DFT results

Calculations on Os3Pd4 (C2/m) (in the unit cell of Fe3Pd4) with BEEF-vdW yield an average DOS within approximately ±0.2 eV of the Fermi level of 1.081 states/eV per atom.
With DFT-r2SCAN, we obtain for O3RhSr (Imma) a net magnetization of 0.20 μB per atom.
Calculations on Mg4Pt2GaSn (P-6m2) with DFT-r2SCAN yield a lattice parameter along the a axis of 4.490 Å, a c lattice constant of 8.534 Å, a density of 7.530 g/cm³, a ⟨dNN⟩ of 2.676 Å, a d_min(Pt–first shell) of 2.593 Å and a longest Pt–neighbour distance in the first coordination sphere of 3.008 Å.
Calculations on In2Cu3 (R-3m) with PET-OMat-S (machine-learned potential) yield an atomic volume of 17.3 Å³/atom.
Calculations on AuFeY2 (P4/mmm) ((001)-plane biaxial strain: -1.5%) with DFT-PBEsol yield a mean in-plane stress σ∥ (positive = tensile) of -0.073 GPa.
Calculations on Ni3VZr2 (R-3m) with PET-OMat-S (machine-learned potential) yield an atomic volume of 14.6 Å³/atom.
With N12, we obtain for Pb3SeTe5Zn3 (Cm) (remark: doubtful: it includes the strain energy of another functional's geometry) a formation energy per atom of -0.27 eV atom⁻¹.
Calculations on CaGaSn (P63/mmc) with optB88-vdW (remark: doubtful: it includes the strain energy of another functional's geometry) yield a formation energy per atom of -0.57 eV atom⁻¹.
With DFT-r2SCAN, we obtain for orthorhombic perovskite InLaO3 ((001)-plane biaxial strain: +1.2%) a me* of 0.47 m_0.
With MACE-MPA-0 (machine-learned potential), we obtain for Cr2NPtW (P4/mmm) an atomic volume of 12.3 Å³/atom.
Calculations on MnS2 (R-3m) with DFT-HSE06 yield a net magnetization of 1.00 μB per atom.
Calculations on O2Sc (C2/m) ((001) in-plane biaxial strain of +2.4%, no out-of-plane cell relaxation) with BLYP yield a direction-averaged hole mass mh (harmonic mean) of 2.005 m_0.
With HSE06+D3, we obtain for AlBr2I (C2/m) a bulk modulus of 15 GPa.
With SevenNet-l3i5 (machine-learned potential), we obtain for BrF6K (R-3m) an atomic volume of 17.0 Å³/atom.
Calculations on Ag6BiNi3Sn2 (P3m1) with r²SCAN+rVV10 yield a formation energy per atom of 0.12 eV atom⁻¹.
With DFT-PBEsol, we obtain for FeNiPd2 (P4/mmm) ((001)-plane biaxial strain: +2%) a lattice strain perpendicular to the (001) planes of -2.536 %.
Calculations on Al6CoCuPt4 (I4/mmm) ((001)-plane biaxial strain: -1%) with DFT-r2SCAN yield an atomic volume of 13.6 Å³/atom.
Calculations on Ge2O6Sn3Zn (P4mm) with r²SCAN+rVV10 yield a lattice parameter along the a axis of 3.738 Å, a c lattice constant of 13.46 Å, a density of 5.849 g/cm³, a ⟨dNN⟩ of 2.090 Å, a d_min(Ge–first shell) of 2.091 Å and a longest Ge–neighbour distance in the first coordination sphere of 2.099 Å.
With PET-MAD-S 1.6 (machine-learned potential), we obtain for GaNNb3 (Cmcm) a shear modulus (VRH average) of 96.27 GPa, a polycrystalline Young's modulus (Hill) of 247.7 GPa, a polycrystalline Poisson's ratio ν (Hill average) of 0.286, a longitudinal sound velocity vl (polycrystalline) of 6.208 km s⁻¹, an isotropic aggregate VS of 3.398 km s⁻¹ and a θD from the mean sound velocity of 463.2 K.
With DFT-PBEsol, we obtain for tetrataenite (FeNi) a net magnetization of 1.57 μB per atom. In experiments on Fe0.5Ni0.5 (alloy, Fm-3m), the saturation moment per atom is 1.56 μB (single crystal, 300 K, disordered, volume magnetization).
With B1WC, we obtain for NiO3Se (Pnma) ((001)-plane biaxial strain: -4.5%) (remark: not the ground state) a calculated VBM–CBM gap of 3.26 eV.
Calculations on Sb2Se2Te (R-3m) (at p = 0.5 GPa) with HSE06+D3 yield a lattice parameter along the a axis of 4.081 Å, a c lattice constant of 29.33 Å, a density of 6.231 g/cm³, a ⟨dNN⟩ of 2.852 Å, a d_min(Te–first shell) of 3.120 Å and a longest Te–neighbour distance in the first coordination sphere of 3.120 Å. As measured, Sb2Se2Te (tetradymite type, R-3m) at ambient pressure has a = 4.105 Å.
Calculations on Mg2AsN3 (Cmc21) (+3.38% shear strain between [100] and [001]) with DFT-PBEsol yield a strong-absorption edge at α = 10 × 10⁴ cm⁻¹ of 3.942 eV, a power reflection coefficient at 589 nm of 16.72 %, a 589 nm refractive index of 2.384, a k at 589 nm of 0.000, a 193 nm refractive index of 2.200 and a k at 193 nm of 1.344.
Calculations on Al2Cu2IrNi2Pt (P-4m2) with DFT-r2SCAN yield an atomic volume of 12.6 Å³/atom.
Calculations on BiSe2 (C2/m) (-2.4% strain applied along the [010] axis) with r²SCAN+D3(BJ) yield a direction-averaged hole mass mh (harmonic mean) of 0.248 m_0, a strain-induced change in total energy of 3.129 meV/atom and a uniaxial stress (tension positive) of -1.489 GPa.
Calculations on Al12CoNi (P-1) with DFT-PBEsol yield an average DOS within approximately ±0.4 eV of the Fermi level of 0.411 states/eV per atom.
With DFT-r2SCAN, we obtain for Ga2Pb (I4/mmm) an atomic volume of 22.9 Å³/atom.
Calculations on BGa2In3Sb6 (P3m1) ((11-20)-plane biaxial strain: -1%) with PET-OMat-S (machine-learned potential) yield an atomic volume of 30.9 Å³/atom.
With DFT-PBEsol, we obtain for SnPtS4 (P-4m2) a calculated direct gap Eg,dir of 1.584 eV.
Calculations on W2V2S5Te3 (Pm) (-0.75% biaxial strain in the (100) plane) with r²SCAN+D3(BJ) yield a longest V–neighbour distance in the first coordination sphere of 2.390 Å and a lattice strain perpendicular to the (100) planes of 0.218 %.
Calculations on W3ZrS7Te (P3m1) with r²SCAN+D3(BJ) yield a lattice parameter along the a axis of 3.302 Å, a c lattice constant of 25.14 Å, a density of 6.959 g/cm³, a ⟨dNN⟩ of 2.474 Å, a d_min(S–first shell) of 2.414 Å and a longest S–neighbour distance in the first coordination sphere of 2.514 Å.
Calculations on BCFe2 (P-6m2) (in the unit cell of Ru2BC) with DFT-PBEsol yield a net magnetization of 0.25 μB per atom.